First-principles data

## monoclinic ZrO2 (space group P21/c), Ga on Zr's site next to Ti on Zr's site, charge -1
r²SCAN results
atoms-in-molecules (AIM) charge of one oxygen atom 4.4 Å from the defect's center: -1.32 e
atoms-in-molecules (AIM) charge of one zirconium atom 4.8 Å from the defect's center: 2.66 e
atoms-in-molecules (AIM) charge of one zirconium atom 5.5 Å from the defect's center: 2.66 e